Calculated properties

HSE06 defect energies in mass-action equilibrium predicts that CuScO2 containing 10^19.6 Mg atoms/cm³, grown at 350 °C, anion richness 1 (0 = anion-poor, 1 = anion-rich) and copper share 1 has a supersaturation Δμ of 0.493 eV. HSE (33% exact exchange) defect and phase energies in mass action predicts that beryllium-doped GaP with a dopant concentration of 10^19.1 cm⁻³, grown at 900 °C and anion share 0.35 has a supersaturation Δμ of -0.0700 eV.